Task: estimate the PBE0-D3(BJ) on r²SCAN+rVV10 geometries result for the reaction Si-Si + H2 → Si-H + H-Si of one molecule with one Si-Si bond in SiOₓ (amorphous, x = 1.75, cell formula Si40O70) (at one 2.35 Å bond picked as typical, with the attacked Si bonded to 3 O and 1 Si, and the leaving Si to 3 O and 1 Si at angles of 105°, 112° and 116° to the bond) (remark: the glass is a bond-switching model).
Answer: theoretical gap of the cell at Γ (before the molecule comes) 6.75 eV, theoretical gap of the cell at Γ (with the molecule beside it, before it reacts) 6.75 eV, theoretical gap of the cell at Γ (at the transition state) 5.82 eV and theoretical gap of the cell at Γ (in the product) 6.74 eV